DFT results

* Pd3Pb2Sb in P63/mmc: DFT-PBEsol formation energy -0.32 eV per atom
* RbSnBi in I-42d, (102) surface: DFT (r2SCAN) surface energy 0.20 J/m²
* cubic O2 Si1 in Ia-3: DFT (r2SCAN) magnetic moment 0.00 μB per atom
* trigonal As2 Ga1 Ge2 Li1 Si5 (10-12) surface in P31m: r2SCAN+rVV10 (remark: may be polar) surface energy 1.26 J/m²
* cubic Au3 Bi4 Lu3 in I-43d, temperature: 300, bands: hse06, carriers: holes, doping: 19: strained cells' levels (r2SCAN, without spin-orbit coupling) holes' deformation potential 0.8 eV
* LuFe3CoAs12 in R-3: DFT (r2SCAN) bulk modulus 129 GPa
* Ba3Tb4O9 in P21: DFT (r2SCAN) formation energy -3.46 eV per atom
* orthorhombic Cs1 Cu1 O1 in Ibca: r2SCAN+U bulk modulus 26 GPa
* hexagonal Na1 Nb1 Te2 in P6<sub>3</sub>/mmc: r2SCAN+rVV10 calculated band gap 0.62 eV
* tetragonal Al1 Ge1 Re1 in I4mm: DFT (r2SCAN) magnetic moment 0.00 μB per atom
* KNaCa2W2Re2O16 in P2: DFT (r2SCAN) volume 13.9 Å³ per atom
* tetragonal Cs1 Sb2 Zn2 in I4/mmm: DFT (r2SCAN) magnetic moment 0.00 μB per atom